Computed values

Q: What does r2SCAN+U give for Na$_{3}$Fe$_{4}$O$_{7}$ (space group P1)?
A: The mass density is 3.61 g/cm3 and the energy above the convex hull of competing phases is 45 meV per atom.

Task: estimate the r2SCAN+rVV10 result for BiHgO$_{2}$I (space group Pnma).
Answer: mass density 7.99 g/cm3, energy above the convex hull of competing phases 23 meV per atom and atomization energy per atom 2.94 eV per atom

Q: What does r2SCAN meta-GGA give for Ni2Si (space group Pnma)?
A: The mass density is 7.56 g/cm3, the energy above the convex hull of competing phases is -44 meV per atom, the atomization energy per atom is 5.19 eV per atom and the total density of states (TDOS) at E$_{F}$ is 0.47 per eV per atom.
Experiment gives it a density of 7.4 g/cm³ (orthorhombic, 298 K).

Q: What does r2SCAN+rVV10 give for CaCuAs (space group P63/mmc)?
A: The mass density is 5.02 g/cm3, the energy above the convex hull of competing phases is 21 meV per atom, the atomization energy per atom is 4.06 eV per atom and the total density of states (TDOS) at E$_{F}$ is 0.12 per eV per atom.